Formula; Space group; System; Method; Remark; Result
wurtzite AlN; P63mc; B on Al's site next to Hf on Al's site, charge 0, spin 1/2, about C1 symmetry, nucleus: N with 4 Al at 1.89 to 1.92 Å, 3.54 Å from the atom with the most spin; PBEsol on HSE06 geometries; -; "isotropic ¹⁴N hyperfine coupling a 25.6 MHz; axial ¹⁴N hyperfine coupling b (A∥ = a + 2b) 1.07 MHz; quadrupole coupling eQVzz/h of ¹⁴N 0.34 MHz; net spin on the atom (in its Voronoi cell) 0.047 electrons"
Zr(NEtMe)4 adsorbed on GaN(0001), with OH on three in four of the top Ga atoms and H2O on the rest; -; coverage 0.95 per nm², intact; r2SCAN+rVV10; "the slab has an unscreened polarization field; the surface is metastable, as it has a lower form; at best metastable, as a reacted form is lower in r2SCAN+rVV10"; "net Bader charge on the adsorbate 0.12 e; vacuum level shift on adsorption -0.16 eV"
a-InZnO (In:Zn = 1:1); -; "O atom (neighbours Zn at 2.02 Å (which has 4 O), In at 2.12 Å (5 O), In at 2.16 Å (5 O), Zn at 2.26 Å (4 O); 1.61 Å from the defect) at an O vacancy (charge +2; the missing O was bonded to 2 In and 2 Zn; nearest metals Zn at 2.1 Å, Zn at 2.2 Å, In at 2.3 Å, In at 2.8 Å and In at 3.3 Å), 1 eV broadening, energy scale calibrated to ZnO's measured peak"; LAK with a full core hole on r2SCAN geometries; "not checked against measurements; a learned potential made the glass"; "peak cross-section of the O K-edge absorption (1st of 3 peaks) 1.02 Mb; peak cross-section of the O K-edge absorption (2nd of 3 peaks) 0.95 Mb; peak cross-section of the O K-edge absorption (3rd of 3 peaks) 0.49 Mb"
2×1-reconstructed (100) face of germanium with each row consisting of identically oriented SH–Ge–Ge–H dimers; -; band of the bend of SH bonded to Ge (3 modes per cell) at the reacting site before the step S-H* + Hf(NMe2)4 → S-Hf(NMe2)3* + HNMe2, 1.3 nm² cell; rev-vdW-DF2; -; harmonic wavenumber (intensity-weighted mean) 697 cm-1
the reaction RhCp(CO)2* → RhCp(CO)* + CO* on Rh(211); -; -; rev-vdW-DF2; "the path may not begin at the reactant's pose; it probably has a faster way to split"; "magnitude of the transition state's imaginary frequency (rigid slab) 144 cm-1; net Bader charge on the adsorbate in the transition state -0.47 e"
amorphous In-Ga-Zn oxide (In:Ga:Zn = 2:3:1); -; O atom (bonded to 2 In, 1 Ga and 1 Zn at 1.88 to 2.26 Å), defect-free, quenched sample 6; DFT (r2SCAN); "such values missed their lab check; a learned potential made the glass"; "quadrupole coupling C_Q of ¹⁷O -1.60 MHz; field-gradient asymmetry η 0.68"
Al-doped monoclinic Hf0.25Zr0.75O2 (P21/c) with Al on 6.25% of cation sites and charge-compensating vacancies on 1.56% of O sites; -; stress-free, one quasi-random Zr23Hf7Al2O63 cell; DFT-PBEsol; not checked against measurements; "shortest edge of the pseudocubic cell 5.117 Å; middle edge of the pseudocubic cell 5.163 Å; longest edge of the pseudocubic cell 5.289 Å"
reaction Ti(C2H5)CpCl2* → TiCpCl2* + C2H5* on Al-terminated γ-TiAl(110); -; -; r2SCAN+rVV10//rev-vdW-DF2; "the same calculation in rev-vdW-DF2 missed its lab check; the energy of spin polarization is rev-vdW-DF2's; the program warned about an electronic state; the slab's lower magnetic state isn't used"; activation barrier from the adsorbed reactant 0.81 eV
C vacancy near the SiO2/4H-SiC(11-20) interface; -; 6.9 Å into the 4H-SiC from interface 1, at a site bonded to 4 Si; TASK; "one site in one model; shallow levels aren't counted"; "stable charge with the Fermi level at the VBM of 4H-SiC 2 e; stable charge with the Fermi level at the CBM of 4H-SiC -2 e"
a-Al2O3 on a-In3GaZn2O8; -; "In atom (bonded to 5 O at 2.08 to 2.24 Å; 2.5 Å from the defect's centre; 7.0 Å into the amorphous In3GaZn2O8 from the other interface) at an O vacancy with added 2 H (charge +4; 6.8 Å into the amorphous In3GaZn2O8 from the interface) in a stack"; r2SCAN ΔSCF on HSE06 geometries; "atoms' shifts narrowly missed their lab check; one small model of the interface; includes a wider rearrangement of the stack; an unsure alignment; the passivant doesn't stay bonded at the defect; the defect has rebonded away from its first site"; core-level In 3d binding-energy shift (relative to the same atom without the defect) 1.34 eV
clean (111) surface of copper; -; S atom (bonded to H and C, and to Cu of the surface) of intact adsorbed HexSH, coverage 0.67 per nm²; r2SCAN ΔSCF on r2SCAN+rVV10 geometries; its lab check passed, but had no case like this; core-level S 2p3/2 binding energy (from the Fermi level, calibrated to one measured line) 163.61 eV
NiAl (nickel monoaluminide); Pm-3m; random substitution of aluminum by phosphorus, 11.8 per 100 lattice sites, or 24% of the Al sites, atoms at rest, averaged over directions; PBEsol + Kubo-Greenwood; "many defects may have changed form on relaxing; not fully relaxed"; "residual resistivity 67.7 μΩ cm; residual resistivity per defect concentration 5.7 μΩ cm per % of sites"